First-principles data

Crystal, Case, Method, Final-state Ge–O bond length (new bond) [Å]
α-cristobalite SiO2(101) with a single-silanol surface concentration of 4.9 × 10¹⁴ cm⁻², "reaction O-H* + Ge2H6 → O-GeH3* + GeH4 (first ligand exchange; GeH3 = germyl), periodic cell with a 1.63 nm² cross section", r²SCAN+rVV10, 1.80